r²SCAN+rVV10 for the defects, against the other code's G0W0 band edges run on ilmenite-type TiSnO3 (#148) finished: p-type doping limit above G0W0's valence-band top = 0.73 eV, n-type doping limit below G0W0's conduction-band bottom = 0.35 eV